First-principles data

Within ωB97X-D3(BJ), gaseous 4-MeOC6H4NH2⁺ (doublet, cation of: 4-methoxyaniline) is found to have a Hirshfeld charge on the NH2 group of 0.29 e, a least positive Hirshfeld charge on one C atom that bears no H of 0.10 e, a most positive Hirshfeld charge on one C atom that bears no H of 0.14 e, a least positive Hirshfeld charge on one CH group of 0.06 e, a most positive Hirshfeld charge on one CH group of 0.09 e and a Hirshfeld charge on the O atom of -0.07 e.